First-principles data

PBE run on tetragonal Hf1 Ru2 Y1 (No. 123), under biaxial strain of -3.6% in the (001) plane, other dimensions fixed finished: ⟨d_NN⟩ = 2.775 Å, d_min(Y–first shell) = 2.884 Å, longest Y–X distance (X = first-shell neighbor) = 3.361 Å
PBE+U run on triclinic F18 Ni7 Sr2 (No. 2) finished: atomic volume = 12.2 Å³ per atom
PBE+D3(BJ) run on BaSe2 (I4/mmm) finished: mass per unit volume = 5.118 g/cm3, ⟨d_NN⟩ = 2.723 Å, length of lattice vector a = 4.392 Å, c-axis lattice parameter = 9.933 Å, Ba-site bond length averaged over the 8 nearest neighbours = 3.333 Å; vs measured: BaSe2 (ThC2 type, C2/c): density 4.94 g/cm³ (X-ray diffraction)
PBE run on monoclinic ordered Ge0.375Si0.625 (No. 8), uniaxial [100] strain of +3%, laterally clamped finished: directional harmonic mean hole mass ⟨1/m_h*⟩⁻¹ = 0.160 mₑ
PBE run on monoclinic As1 Nb4 P5 Ta2 (No. 8), [001] axis strained uniaxially by +0.5% finished: atomic volume = 16.2 Å³ per atom
AM05 run on orthorhombic Au1 Co1 La1 Nb1 (No. 38), using the LaZrCoAu cell parameters finished: average DOS within approximately ±0.2 eV of the Fermi level = 1.195 states/eV per atom, mean Fermi velocity ⟨v_F⟩ = 2.396 10⁵ m/s
LDA run on rhombohedral ordered CoGe0.25Si0.75 (No. 146), [11-20] axis strained uniaxially by -1% finished: calculated E_g = 0.00 eV
PBEsol run on WMoS6 (P21) finished: calculated min. direct gap = 1.092 eV
PET-OMAD-S (machine-learned potential) run on rhombohedral BaTiO3 (R3m), +3% biaxial strain in the (0001) plane, other dimensions held finished: energy relative to the unstrained structure = 20.66 meV atom⁻¹, avg. in-plane stress (+ = tension) = 7.935 GPa
PBEsol0 run on tetragonal As1 Ga3 Sb2 (No. 119) finished: calculated E_g = 1.25 eV
PBEsol run on Y2Sc3N5 (Immm) finished: lowest zone-center optical phonon frequency (negative if imaginary) = 102.1 cm-1
PBEsol run on Ba2ZrGeO6 (Fm-3m) (remark: without LO-TO splitting) finished: highest-frequency Γ mode without LO–TO splitting = 749 cm-1